Simulation summary

| Compound | Method | Remark | Forward activation barrier from the adsorbed reactant [eV] |
|---|---|---|---|
| the reaction CH3CH(CH3)NCHCNCH(CH3)CH3* → CH3CH(CH3)NCCHNC(CH3)CH3* + H* on Co/Si-terminated CoSi(100) | optB88-vdW//rev-vdW-DF2 | the same calculation in rev-vdW-DF2 missed its lab check | 0.94 |